Simulation summary

Compound  Space group  Case  Theory  Remark  Result
fluorinated (111) surface of cubic bixbyite Y$_2$O$_3$, 3.1 F atoms/nm²  -  reaction Y* + 3 F* + SiCl4(g) → Y vacancy + YF2Cl(g) + SiFCl3(g) at a top Y atom (originally bonded to 3 O and 3 F), lateral cell area of 1.94 nm²  RPBE//r2SCAN+rVV10  r2SCAN+rVV10 missed its lab check on which materials etch  overall energy of reaction per atom etched 5.68 eV
SnCl$_3$⁺ formation from gas-phase SnCl$_3$I (e⁻ + SnCl$_3$I → SnCl$_3$⁺ + I + 2e⁻)  -  -  B2GP-PLYP-D3(BJ)//ωB97X-D3(BJ)  not checked against measurements  thermochemical threshold E$_{th}$(0 K) 11.13 eV
reaction SiH2OCH(CH2N(CH3)2)(CH3)* → dmap* + SiH2* on Ni/Si-terminated NiSi(010) (axes b < a < c)  -  dmap: 1-dimethylamino-2-propoxide  rev-vdW-DF2  not checked against measurements  ΔE$_r$ (each adsorbed species calculated separately) -0.68 eV
P in place of one Al atom 4.0 Å below the Al-terminated Al3Ta(110) surface  -  -  RPBE on rescaled rev-vdW-DF2 geometries  the same calculation in rev-vdW-DF2 missed its lab check on pure metals  substitution energy of P for Al (P referenced to gas-phase PH$_3$ minus 3/2 H$_2$, Al to solid Al) 0.67 eV
gas-phase dissociative ionization e⁻ + ZnMe(OMe) → Zn(OMe)⁺ + CH3 + 2 e⁻  -  -  r2SCAN-D4//ωB97X-D3(BJ)  not checked against measurements  thermochemical threshold E$_{th}$(0 K) 11.50 eV
H$_2$(ads) on CH$_2$CHCHCH$_2$-precovered Ru(0001) with a CH$_2$CHCHCH$_2$ areal density of 2.0 × 10^14 cm⁻²  -  simulation cell of 1.02 nm² in the surface plane  r2SCAN+rVV10//rev-vdW-DF2  the same calculation in rev-vdW-DF2 missed its lab check on clean surfaces; an adsorbed state may be short-lived; it may split as it lands  shift in adsorption energy vs. the clean surface (positive if weaker) 0.16 eV
wurtzite indium(III) nitride  #186  point defect $\mathrm{Fe_{In}}$  DD-RSH-CAM  -  distance between Fe and its nearest neighbor N in the 0 charge state 2.00 angstrom; off-center displacement of Fe (charge state 0) 0.01 angstrom
CaSb2  P21/m  r2SCAN structure, axes b < a < c  r2SCAN+SOC  without dispersion, so weakly bound layers or chains may lie too far apart  average Fermi velocity 5.02 ×10⁵ m/s
the reaction RhCp(CO)2* → Rh(cyclo[CCHCHCHCH])(CO)2* + H* on Rh(111)  -  -  r2SCAN+rVV10//rev-vdW-DF2  this method puts whole depositions too far uphill; a ligand is bound by another atom than usual; the slab's lower magnetic state isn't used  ΔE$_r$ (each adsorbed species calculated separately) -1.12 eV
organosilicate glass (SiCOH) with CH3/Si = 1 (Si$_{22}$C$_{22}$O$_{33}$H$_{66}$ model)  -  reaction Si-O + HCl → Si-Cl + H-O of one molecule with one Si-O bond, scissile bond 1.65 Å, one site picked for low product energy, Si reaction center bound to 3 O and 1 C, departing O bound to 2 Si at 128° from the scissile bond  transition-state theory on r2SCAN+rVV10  not checked against measurements; the glass is a bond-switching model; rough, as the saddle's unstable mode wasn't resolved; no tunnelling or back reaction  log10 prefactor (s⁻¹, incl. ZPE term, 900 °C) 11.6
hydroxyl-covered monoclinic HfO$_2$($\bar{1}$11) with OH densities of 2.3 nm⁻² (terminal) and 2.3 nm⁻² (bridging)  -  C atom (bonded to 3 H and Al, and to Hf of the surface) of intact adsorbed AlMe2(OiPr), θ = 0.76 nm⁻²  HSE06 ΔSCF on r2SCAN+rVV10 geometries  its lab check passed, but had no case like this  C 1s core ionization energy (relative to the vacuum level of the surface with no adsorbate, calibrated using one experimental peak) 288.16 eV
amorphous In-Ga oxide (In:Ga = 1:5)  -  O atom (neighbours Ga at 1.81 Å (which has 4 O), Ga at 2.03 Å (6 O), In at 2.20 Å (5 O)), defect-free, quenched sample 1  DFT (r2SCAN)  not checked against measurements; a learned potential made the glass  O 1s XPS binding energy shift (initial-state approximation) referenced to the mean of all O sites in the defect-free film 0.01 eV
an adlayer of atomic I on Cu(111)  -  0.9 nm² cell  rev-vdW-DF2  -  φ (coverage 4.4 nm⁻²) 4.85 eV; Δq$_{Bader}$ per adsorbate (mean, negative for electron gain) at 4.4 nm⁻² -0.25 e; φ (coverage 5.5 nm⁻²) 4.88 eV; Δq$_{Bader}$ per adsorbate (mean, negative for electron gain) at 5.5 nm⁻² -0.24 e; φ (coverage 6.7 nm⁻²) 4.93 eV; Δq$_{Bader}$ per adsorbate (mean, negative for electron gain) at 6.7 nm⁻² -0.24 e
gaseous GaCl3(PMe3)⁺  -  doublet, cation of: trichloro(trimethylphosphine)gallium  ωB97X-D3(BJ)  -  net atomic charge of gallium in the Hirshfeld scheme 0.47 e; partial charge per Cl atom (Hirshfeld) -0.13 e; Hirshfeld charge on the trimethylphosphine ligand 0.92 e; Hirshfeld spin population ρ$_{spin}$(Ga) 0.06; Hirshfeld spin population on each Cl atom 0.06; Hirshfeld ρ$_{spin}$(PMe3) 0.77
zinc-blende GaP  F-43m  F on P's site, neutral, F relaxed off the site, like an interstitial beside a vacancy  PBEsol (partly with r2SCAN force constants) + T-matrix and Boltzmann transport  the same calculation in r2SCAN missed its lab check; rough, as an atom is too loosely held to be harmonic  lattice thermal conductivity at 300 K for a defect concentration of 1 × 10¹⁷ cm⁻³ 96.0 W m⁻¹ K⁻¹; κ$_{ph}$ (T = 300 K, n$_{def}$ = 1 × 10¹⁸ cm⁻³) 89.2 W m⁻¹ K⁻¹; phononic thermal conductivity at 300 K with 1 × 10¹⁹ defects per cubic centimetre 62.8 W m⁻¹ K⁻¹; lattice thermal conductivity at 300 K for a defect concentration of 1 × 10²⁰ cm⁻³ 29.1 W m⁻¹ K⁻¹; κ$_L$ at 300 K with 1 × 10²¹ defects/cm³ 11.4 W m⁻¹ K⁻¹
reaction Mo((CH3)3CN)* → Mo(CH3C(CH2)(CH3)N)* + H* on Si-terminated tetragonal MoSi2(112)  -  -  harmonic transition-state theory on RPBE//rev-vdW-DF2  the barrier may be too low, as DFT didn't follow the whole path  log10 k$_f$(200 °C) in s⁻¹ 1.5; log10 k$_f$(300 °C) in s⁻¹ 3.4; log10 k$_f$(400 °C) in s⁻¹ 4.8; log10 of the site-normalized backward rate constant in s⁻¹ at unit coverages, 300 °C 2.7